PBEsol gives SnPbSi2O8 (space group C2/m) a directional harmonic mean hole mass ⟨1/m$_{h}$*⟩⁻¹ of 1.425 m₀, a polycrystalline shear modulus in the Voigt-Reuss-Hill approximation of 106.9 GPa, a Hill Young's modulus E$_{H}$ of 276.4 GPa, a VRH Poisson's ratio of 0.292 and a longitudinal acoustic velocity (polycrystalline average) of 7.307 km s⁻¹.